First-principles data

transition-state theory on optB88-vdW//r2SCAN+rVV10 gives the reaction BuSH → SBu* + H* (by S-H scission, opening one of the surface's Si-O bonds; BuSH = butanethiol) on F-terminated amorphous SiO2 (4.1 F nm⁻²) (surface cell area 1.45 nm², p = 10 Pa) (remark: r2SCAN+rVV10 missed its lab check on sticking probabilities; an unconfirmed saddle; one patch of a glass that a learned potential made; the slab has a lower form; with estimated vibrations) an activation energy of the reaction from the adsorbed state, from the local Arrhenius slope at 250 °C of 1.72 eV, a log10[k(250 °C)/s⁻¹] for the adsorbed precursor state reacting of -4.1, a log10(k_−1/s⁻¹) for the reverse step at 250 °C of 1.5 and a log10 of the forward rate per site in s⁻¹ at 250 °C, ignoring the reverse reaction of -9.6.
transition-state theory on r2SCAN+rVV10 gives the reaction Hf(NMe2)4 → C8H23HfN4* + H* (by C-H scission; Hf(NMe2)4 = tetrakis(dimethylamido)hafnium) at a full inhibitor layer of benzenethiol (bound by PhSH → C6H5* + S* + ½ H2; 2.0 per nm²) on clean W(110) (surface cell area 1.48 nm², p = 10 Pa) (remark: not checked against measurements; an unconfirmed saddle; with estimated vibrations) an activation energy of the reaction from the adsorbed state, from the local Arrhenius slope at 250 °C of 0.32 eV, a log10 of the frequency factor for reaction of the adsorbed molecule in s⁻¹ at 250 °C of 8.5, a log10[k(250 °C)/s⁻¹] for the adsorbed precursor state reacting of 5.4 and a log10 of the reaction probability per surface collision at 250 °C of -5.0.
transition-state theory on HSE06-D3(BJ)//r2SCAN+rVV10 predicts that the reaction N-H* + SiMe3(NEt2) → N-SiMe3* + HNEt2 (SiMe3(NEt2) = (diethylamino)trimethylsilane) on non-crystalline Si3N4 with 4.3 surface NH2 and 4.3 surface NH per square nanometer (surface cell area 1.16 nm², p = 10 Pa) (remark: r2SCAN+rVV10 missed its lab check on sticking probabilities; its edge-sharing tetrahedra may be unusually reactive; one patch of a glass that a learned potential made; the slab has a lower form) has an activation energy of the reaction from the adsorbed state, from the local Arrhenius slope at 250 °C of 1.48 eV, a log10[k(250 °C)/s⁻¹] for the adsorbed precursor state reacting of -3.5, a log10(k_−1/s⁻¹) for the reverse step at 250 °C of -6.2 and a log10 of the reaction probability per surface collision at 250 °C of -14.3.
transition-state theory on optB88-vdW//r2SCAN+rVV10 gives the reaction Hf(NMe2)4 → C8H23HfN4* + H* (by C-H scission; Hf(NMe2)4 = tetrakis(dimethylamido)hafnium) at a full inhibitor layer of bis(dimethylamino)dimethylsilane (bound by SiMe2(NMe2)2 → SiC6H17N2* + ½ H2; 1.9 per nm²), less one molecule per cell, on bare Ru(0001) (1.57 nm² cell, gas at 10 Pa) (remark: not checked against measurements; an unconfirmed saddle; with estimated vibrations) an activation energy of the reaction from the adsorbed state, from the local Arrhenius slope at 250 °C of 0.74 eV, a log10[k(250 °C)/s⁻¹] for the adsorbed precursor state reacting of 1.5, a log10(k_−1/s⁻¹) for the reverse step at 250 °C of 2.7 and a log10 of the reaction probability per surface collision at 250 °C of -5.7.
transition-state theory on optB88-vdW//r2SCAN+rVV10 gives the reaction O-[C4H12NSi]* + WCl5 → O-WCl4* + [C4H12NSi]Cl at a full inhibitor layer of bis(dimethylamino)dimethylsilane (bound by SiMe2(NMe2)2 + H* → SiC4H12N* + C2H7N; 1.8 per nm²) on amorphous Al2O3 with 7.2 OH/nm² (surface cell area 1.11 nm², p = 10 Pa) (remark: not checked against measurements; from a constrained structure, not a true saddle; one patch of a glass that a learned potential made; the slab has a lower form; the true top may be higher; with estimated vibrations) an activation energy of the reaction from the adsorbed state, from the local Arrhenius slope at 400 °C of 0.49 eV, a log10[k(400 °C)/s⁻¹] for the adsorbed precursor state reacting of 9.6, a log10(k_−1/s⁻¹) for the reverse step at 400 °C of 7.6 and a log10 of the reaction probability per surface collision at 400 °C of -1.9.